Calculated properties

| Formula | Case | Method | Remark | Result |
|---|---|---|---|---|
| Y-doped wurtzite GaN with Y on 33.3% of cation sites | 0 GPa, Ga32Y16N48 quasirandom supercell, single configuration, one polar domain | DFT-LDA | the same calculation in r2SCAN+rVV10 missed its lab check | d33 18.6 pm/V; d31 -8.1 pm/V; d15 -6.3 pm/V; effective thin-film piezoelectric constant d33,f, clamped in plane, along c 9.27 pm/V |
| polar orthorhombic (Pca21) Hf0.5Zr0.5O2 with Ti on 12.5% of the cation sites | stress-free, one quasi-random Hf14Zr14Ti4O64 cell, single domain, axis 1 the long one and 3 along the polarization as counted from fluorite | r2SCAN meta-GGA | not checked against measurements; uncertain, as one strain is very soft; functionals disagree widely | d33 -3.4 pm/V |